Computed values

With HSE06+D3(BJ), we obtain for Lu2PbI2 (#166) a V/N of 32.4 Å3/atom.
Calculations on InGa2AlAs4 (#111) with DFT (r2SCAN) yield a V/N of 24.1 Å3/atom.
With DFT (PBEsol), we obtain for NbTaRuC (#187) (remark: without LO-TO splitting) a highest Γ-point phonon frequency of 659 cm^-1.
With hybrid DFT (HSE06), we obtain for KLi3AgNBr2 (R3m) a calculated band gap of 0.34 eV.
Calculations on GaAl2B2Sb5 (#160) (uniaxially strained by -1.5% along [0001]) with r2SCAN0 yield a calculated band gap of 0.98 eV.
With DFT (PBEsol), we obtain for KNa2BiBr6 (R3) (-0.8% biaxial strain in the (0001) plane) a strain energy of 0.298 meV atom⁻¹ and an avg. in-plane stress (+ = tension) of -0.180 GPa.
With GAM, we obtain for ordered Rb2S0.5Se0.5 (#123) (-1% (001) biaxial strain) (remark: without LO-TO splitting) a highest Γ-point phonon frequency of 154 cm^-1.
With DFT (PBEsol), we obtain for HfAuZn (#187) a calculated band gap of 0.00 eV.